a-(ZnO)0.49(In2O3)0.211(Ga2O3)0.15(SiO2)0.15 by r2SCAN+rVV10 (remark: a learned potential made the glass) → mass per unit volume 5.601 g/cm^3, E 94.4 GPa, avg. CN of cations 4.71, average bond length d_avg 1.997 Å, energy of formation ΔEf -1.93 eV/atom
a-(Ta2O5)0.258(HfO2)0.34(ZrO2)0.302(GeO2)0.101 by r2SCAN with HSE06's shift (remark: a learned potential made the glass) → calculated Tauc optical gap 4.89 eV, refractive index n at λ = 633 nm 2.077
a-(La2O3)0.562(HfO2)0.438 by r2SCAN with HSE06's shift (remark: a learned potential made the glass) → calculated Tauc optical gap 5.16 eV, refractive index n at λ = 633 nm 2.073
amorphous Fe68P17B15 by r2SCAN (remark: a learned potential made the glass) → mass per unit volume 6.889 g/cm^3, ⟨CN⟩ 11.7, average bond length d_avg 2.466 Å, energy of formation ΔEf -0.0971 eV/atom